{"formula": "α-cristobalite SiO2(101) with 4.9 single silanols per nm²", "case": "band of the antisymmetric deformation of CH3 bonded to N (12 modes per cell) at the reacting site after the step Zn-O-H* + Hf(NMe2)4 → Zn-O-Hf(NMe2)3* + HNMe2 (earlier: ZnMe2 binds at O-H and loses Me as CH4, then H2O replaces the grafted group's Me with OH, releasing CH4), 1.6 nm² cell", "xc": "r2SCAN+rVV10", "remark": "not checked against measurements; the product may have lower forms", "infrared intensity per cell for polarization perpendicular to the surface [km/mol]": 27}